Calculated properties

Formula	Symmetry	System	Theory	Remark	Result
rutile GeO2	-	(As_Ge + As_Ge) complex, in its lowest form at each charge	HSE06	the pair may not be bound; not checked against measurements	relaxation volume (charge +2, Fermi level at the valence band top) -0.7 Å³; relaxation volume (charge +2, Fermi level at the conduction band bottom) 16.2 Å³; slope of the formation energy with tensile biaxial strain in the (001) plane (charge +2, Fermi level at the valence band top) -18 meV/%; slope of the formation energy with tensile strain under uniaxial stress along [100] (charge +2, Fermi level at the valence band top) -5 meV/%
alpha-quartz SiO2	P3221, trigonal	(Zr_Si + N_O) complex, charge +2, spin 1/2, about C1 symmetry, nucleus: Si with 4 O at 1.58 to 1.74 Å, 2.74 Å from the atom with the most spin	HSE06	the isotropic part lacks core polarization	principal ²⁹Si hyperfine value (smallest in size) 3.42 MHz; principal ²⁹Si hyperfine value (middle in size) 6.79 MHz; principal ²⁹Si hyperfine value (largest in size) 6.92 MHz
bare Ir(111)	-	band of the antisymmetric N-C stretch of CH3 bonded to N (mixed with the rock of CH3 bonded to N; the lower in wavenumber of 2 such; one mode per cell) at the reacting site before the step SiMe3* → SiMe2* + Me* (earlier: SiMe3(NMe2) dissociates at its bond to NMe2), 1.0 nm² cell	PBEsol	such values missed their lab check in r2SCAN+rVV10	harmonic wavenumber 986 cm-1
β-Si3N4(0001) with NH2 and NH coverages of 6.0 and 6.0 nm⁻²	-	band of the Si-N stretch of NH2 bonded to Hf and Si (one mode per cell) at the reacting site before the step N-Hf(NH2)(NEtMe)2* + NH3 → N-Hf(NH2)2(NEtMe)* + HNEtMe (earlier: Hf(NEtMe)4 binds at N-H and loses NEtMe as HNEtMe, then NH3 replaces the grafted group's NEtMe with NH2, releasing HNEtMe), 1.5 nm² cell	r²SCAN+rVV10	such values missed their lab check in r2SCAN+rVV10	harmonic wavenumber 799 cm-1; harmonic wavenumber with D in place of H 774 cm-1
rutile TiO2 with 1 La for Ti and 1 Cl for O in 16 formula units	-	lowest arrangement found, stress-free, space group Cm	r²SCAN+rVV10	not checked against measurements; the rutile cell can't hold a distortion that may lower it; its symmetry isn't settled	mean bond length of Ti 1.931 Å; shortest bond of Ti 1.773 Å; effective coordination number of Ti 5.2; largest displacement of Ti from its ideal site 0.56 Å; mean bond length of La 2.327 Å; shortest bond of La 2.268 Å
monoclinic ZrO2	-	Li_Zr defect, charge -1, atom: Zr with 6 O at 2.05 to 2.23 Å, 3.7 Å from the defect	HSE06 ΔSCF on r²SCAN geometries	such values missed their lab check, which had only other elements	core-level Zr 3d binding-energy shift (relative to the perfect crystal) -0.11 eV
C diffusion along the fcc Cu Σ3[1-10](112) STGB	-	-	r2SCAN	this method missed its lab check	activation energy including any defect formation (along [1-10]) 0.54 eV; activation energy including any defect formation (along [11-1]) 1.35 eV; activation energy in the easiest direction minus the bulk's -0.62 eV; activation energy in the easiest direction minus the bulk's, plus the segregation energy -1.19 eV
Ge	Fd-3m, cubic	ordered substitutional alloy with Se occupying 1/16 of the Ge sites, neutral Ge15Se cell of symmetry F-43m, in tension along [111], other stresses relaxed	r2SCAN	-	strain energy (at 1% tensile strain) 0.6 meV/atom; strain energy (at 2.5% tensile strain) 3.7 meV/atom; strain energy (at 5% tensile strain) 15.1 meV/atom; strain energy (at 7.5% tensile strain) 33.6 meV/atom; strain energy (at 10% tensile strain) 58.1 meV/atom; strain energy (at 12.5% tensile strain) 87.5 meV/atom
heavily yttrium-doped β-Ga2O3 (C2/m) with dopants occupying 8.33% of the gallium sites (3.2×10²¹ atoms/cm³)	-	periodic array of neutral dopants, site beside 6 O, at the undoped r2SCAN lattice, no spin-orbit coupling	r2SCAN	not checked against measurements	shift of the valence band edge on doping (aligned at the host's cores) -0.053 eV; spectral weight kept by the valence band edge 88 %; share of the valence band edge on Y 0.7 %; shift of the conduction band edge on doping (aligned at the host's cores) 0.276 eV; spectral weight kept by the conduction band edge 87 %; share of the conduction band edge on Y 2.0 %
polar Pca2₁ ZrO2 with cation-site fractions of 6.25% Ca and 6.25% Mo	-	stress-free, one quasi-random Zr28Ca2Mo2O64 cell, lowest unconstrained path found for polarization reversal in 32 formula units	PBEsol	not checked against measurements; the path passes a structure below both polar states; its saddle is one of uniform reversal	switching barrier 11.2 meV per formula unit
a-InGaZnO (In:Ga:Zn = 2:3:1)	-	O atom (bonded to 2 In and 2 Ga; to 1 In and 2 Ga without the defect; 3.42 Å from the defect) at an O vacancy (charge +2; the missing O was bonded to 1 In and 2 Ga; nearest metals Ga at 2.0 Å, In at 2.0 Å, Ga at 3.0 Å, Ga at 3.1 Å and Ga at 3.5 Å)	HSE06 on r²SCAN geometries	such values missed their lab check; a learned potential made the glass	quadrupole coupling C_Q of ¹⁷O -1.94 MHz
AlN(10-10), with one F on each top Al and one H on each top N	-	Cl atom (in ClH2Si; bonded to Si) of reacted SiH2Cl2 (split into ClFH2Si (with F from the slab, with no bond to the surface) and Cl (on Al)), coverage 1.08 per nm²	r²SCAN on r²SCAN+rVV10 geometries	other products may be lower	Bader charge of Cl (ground state) -0.74 e; Bader charge of Cl (with the core hole, counting its charge) 0.04 e; adsorbate's gain of Bader electrons with the core hole (which overstates the charge transfer) 0.10
Co interstitial in a-AlN	-	Fermi level at mid-gap	HSE06 on r²SCAN geometries	not checked against measurements; a learned potential made the glass	most stable charge state 1 e
polar o-Hf0.5Zr0.5O2 with 6.25% of the cations replaced by Ca and 3.12% of the O sites left vacant as compensation	-	clamped to the polar phase's (111) plane at 0% biaxial strain, in its own lowest orientation, one quasi-random Hf15Zr15Ca2O62 cell	r²SCAN+rVV10	-	effective coordination number of O 3.4; mean bond length of O 2.136 Å
acid hydrolysis of the Si–O bond in Si(OH)3-OTi(OH)3 (titanium silicate cluster model) with H3O⁺ in aqueous solution	-	3 further explicit waters, etchant at 1 mol/L, an alternative to the lowest path found, associative path	ωB97M-V/C-PCM//B3LYP-D4	this method missed its lab check; the metal has fewer neighbors than in many solids, so may react far more easily than its film; the metal may hold too few waters; forms with a further bridge, which can be much lower, were left out	Gibbs energy barrier at 25 °C (largest rise from the reactants or any minimum reached first) 59.4 kJ/mol
Co substituting for Al at the coincidence interface of Al-terminated θ-CuAl2(001) with Ti(0001)	-	substituting on the most compressed Al site, one solute atom per 1.08 nm², matched at 3:15 surface cells, rotated by 15°, Ti strained by 0.1% and -3.6%	r2SCAN	not checked against measurements; an idealized interface, with no sites tried inside the Ti; the partner has distorted; may depend strongly on the coverage; the host has moments that may be an artifact; the interface was relaxed in a higher electronic state	segregation energy from a substitutional site in bulk CuAl2 (negative if bound) -0.90 eV
amorphous HfSiO4	-	reaction Si-O + HBr → Si-Br + H-O of one molecule with one Si-O bond, at one 1.61 Å bond picked for a low transition state, with the attacked Si bonded to 4 O, and the leaving O to 1 Si and 1 Hf at an angle of 109° to the bond	transition-state theory on r²SCAN+rVV10	not checked against measurements; a learned potential made the glass; other bonds change too; the molecule is no longer intact at the start; rough, as the saddle's unstable mode wasn't resolved; the attacked bond doesn't fully break; a higher saddle may lie on the way; no tunnelling or back reaction	log10 of the prefactor in s⁻¹ (including the zero-point term, 25 °C) 12.4; log10 of the prefactor in s⁻¹ (including the zero-point term, 400 °C) 12.7; log10 of the prefactor in s⁻¹ (including the zero-point term, 900 °C) 12.8
H atom transfer from adsorbed C2H6 to the Si-terminated Mo5Si3(110) surface, leaving C2H5*	-	-	harmonic transition-state theory on RPBE//rev-vdW-DF2	the barrier may be too low, as DFT didn't follow the whole path; the reactant is unbound in this method, so this means little	log10 of the forward rate constant in s⁻¹ (200 °C) -2.6; log10 of the forward rate constant in s⁻¹ (300 °C) -0.3; log10 of the forward rate constant in s⁻¹ (400 °C) 1.3
(N2)_i in a-GaZnO (Ga:Zn = 1:2)	-	mean over sites beside voids	r²SCAN + transition-state theory	a learned potential made the glass; not checked against measurements; a lower hop is often missed; one hop doesn't show how mobile it is	log10 of the lowest-barrier hop's rate per second (charge 0, N2 moves to another place, at 100 °C) -8.4; log10 of the lowest-barrier hop's rate per second (charge 0, N2 moves to another place, at 250 °C) -2.6; log10 of the lowest-barrier hop's rate per second (charge 0, N2 moves to another place, at 400 °C) 0.6
amorphous Ga-Zn-O with Ga:Zn = 1:5	-	Zn atom (bonded to 4 O at 1.90 to 2.03 Å), defect-free, quenched sample 3	r²SCAN with semicore states	such values missed their lab check; a learned potential made the glass	quadrupole coupling C_Q of ⁶⁷Zn -21.2 MHz
the gas-phase dissociative electron attachment e⁻ + Ti(SiMe3)(OMe)3 → Ti(OMe)3⁻ + SiMe3	-	-	B2GP-PLYP-D3(BJ)//ωB97X-D3(BJ)	not checked against measurements	thermochemical threshold energy at 0 K 2.21 eV
bilayer of a-ZrO2 on top of a-SiO2	-	O atom (bonded to 1 H at 0.97 Å and 3 Zr at 2.16 to 2.37 Å; bonded to the added H; 4.5 Å into the amorphous ZrO2 from the interface) at interstitial H (charge +1; 4.6 Å into the amorphous ZrO2 from the interface) in a stack	HSE06 ΔSCF	atoms' shifts narrowly missed their lab check; one small model of the interface	core-level O 1s binding-energy shift (relative to the same atom without the defect) 2.43 eV
reaction Ni(tmeda)Cl2* → NiCl2* + tmeda* on Ni/Si-terminated NiSi(111) precovered with 5.2 CH3 per nm²	-	1.54 nm² cell, tmeda: tetramethylethylenediamine	harmonic transition-state theory on RPBE//rev-vdW-DF2	DFT didn't follow the whole path; may be too fast, as any rise to the separated fragments isn't counted; may be bound too weakly, as this method favours another spin; the reactant is unbound in this method, so this means little	log10 of the forward rate constant in s⁻¹ (200 °C) -2.8; log10 of the forward rate constant in s⁻¹ (300 °C) -0.1; log10 of the forward rate constant in s⁻¹ (400 °C) 1.9
amorphous Ga-Zn-O with Ga:Zn = 2:1	-	O atom (bonded to 3 Ga; 1.74 Å from the defect) at interstitial H (charge +1; as a hydroxyl; nearest metals Zn at 2.4 Å, Ga at 2.5 Å, Ga at 2.8 Å, Ga at 2.8 Å and Ga at 2.9 Å)	HSE06 on r²SCAN geometries	such values missed their lab check; a learned potential made the glass; includes a lasting rearrangement of the glass	quadrupole coupling C_Q of ¹⁷O 4.32 MHz